Simulation summary

According to r2SCAN+rVV10, CoCp(CO)2 adsorbed on bare NiSi(010), in the setting Pnma, whose b is the shortest axis (0.89 intact molecules per nm²) (remark: partly dissociated, with a bond stretched by over 18%; the thin slab distorts; the surface is metastable, as it has a lower form) has a largest Co-C bond length change, adsorbed minus free molecule of 2.609 angstrom and a largest-magnitude change in C-C bond length on adsorption (signed) of 0.153 angstrom.